Calculated properties

r2SCAN meta-GGA gives SrMnPuO6 (P-31c) a mean electron effective mass of 23.00 m_e. r2SCAN+U predicts that Ca$_{2}$NbVO$_{6}$ (#14) has a mean electron effective mass of 1.20 m_e. r2SCAN+rVV10 predicts that C$_{10}$H$_{10}$N$_{5}$O$_{6}$V (#2) has a mean electron effective mass of 12.00 m_e. r2SCAN meta-GGA predicts that inverse spinel CuGa$_{2}$O$_{4}$ (#74) has a mean electron effective mass of 16.00 m_e. r2SCAN meta-GGA predicts that K$_{2}$PbCdO$_{4}$ (#10) has a mean electron effective mass of 0.39 m_e. r2SCAN+rVV10 predicts that RbGd2CuSe4 (Cmcm) has a mean electron effective mass of 0.73 m_e. r2SCAN meta-GGA predicts that Li$_{2}$Ag$_{4}$P$_{6}$O$_{18}$·2H$_{2}$O (#2) has a mean electron effective mass of 0.60 m_e. r2SCAN+rVV10 gives C$_{13}$H$_{11}$N$_{3}$O$_{7}$ (#4) a mean electron effective mass of 12.00 m_e. r2SCAN meta-GGA gives Ba$_{3}$CaRuO$_{6}$ (#167) a mean electron effective mass of 9.00 m_e. r2SCAN+rVV10 predicts that KAg$_{5}$Cl$_{8}$ (#2) has a mean electron effective mass of 2.50 m_e. r2SCAN+U gives LiMoF$_{6}$ (#12) a mean electron effective mass of 12.00 m_e. r2SCAN meta-GGA gives Er1 Ho2 O6 Rb3 (C2/m, monoclinic) a mean electron effective mass of 0.58 m_e.